{"compound": "wurtzite aluminum nitride", "space_group": "P63mc", "system": "pair made of Ge on the Al site and O on the N site (Ge_Al–O_N), charge -1, spin 1/2, about C1 symmetry, nucleus: Al with 4 N at 1.87 to 1.90 Å, 5.04 Å from the atom with the most spin", "method": "DD-PBE0 on HSE06 geometries", "remark": "this charge is never the stable one; the isotropic part lacks core polarization", "isotropic ²⁷Al HFCC [MHz]": 16.8, "axial part b of the aluminum-27 hyperfine interaction (A∥ = A_iso + 2b) [MHz]": 1.08}
{"compound": "alpha-alumina", "space_group": "R-3c", "system": "pair made of N on the O site and interstitial Cu (N_O–Cu_i), charge +1, spin 1/2, about C1 symmetry, nucleus: Al with 5 O at 1.83 to 2.12 Å and 1 N at 1.88 Å, 2.8 Å from the atom with the most spin", "method": "r2SCAN on HSE06 geometries", "remark": "the isotropic part lacks core polarization", "isotropic ²⁷Al HFCC [MHz]": -8.72, "axial part b of the aluminum-27 hyperfine interaction (A∥ = A_iso + 2b) [MHz]": 0.47}